First-principles data

Task: estimate the PET-OMat-S (machine-learned potential) result for monoclinic RuNiSi₂ (P2₁) (remark: without LO-TO splitting).
Answer: highest phonon wavenumber at q = 0 (without LO–TO splitting) 431 cm^-1

Q: What does GW (G0W0 from PBEsol) give for Hf2ZrSnO8 (I-42m)?
A: The computed VBM–CBM gap is 5.26 eV.

Q: What does HSE06@PBE give for the ferroelectric sodium nitrite (0 1 0) surface (13.5 Å film)?
A: The computed VBM–CBM gap is 3.85 eV.
In experiments on bulk NaNO2 (Imm2), the optical gap is 3.14 eV (single crystal, 298 K, approximate, optical absorption edge).

Q: What does GGA-PBEsol give for ZnGaAlO4 (Imma)?
A: The computed widest band gap in the vicinity of the Fermi level is 3.163 eV and the computed energy gap between occupied and unoccupied states is 3.163 eV.